According to DFT-PBEsol, the neutral V(Lu) defect in LuCu₂O₄ in I4₁/a, tetragonal (supercell size: 28 atoms, reference: pure elements) (remark: doubtful) has a defect formation energy of 10.47 eV.
According to DFT-r2SCAN, the Nb(Mg) defect in antifluorite magnesium silicide (x_Nb = 2.5%) (remark: doubtful: the moment doesn't fit the electron count, so bands are partly filled on this k-mesh) has a net spin moment of the cell of 2 μB and a largest spin moment on one atom of 1.049 μB.
According to DFT-HSE06, the (112̄0) facet of CsCaInBr₆ in P312, trigonal (10.8 Å thick film) has an electron affinity of 3.79 eV.
At the SOGGA11 level, a neutral Rh-on-Mg antisite in MgRh2PtB in P4/mmm (30-atom cell) shows a density of states within about 0.4 eV of the Fermi level of 0.748 states/eV per atom.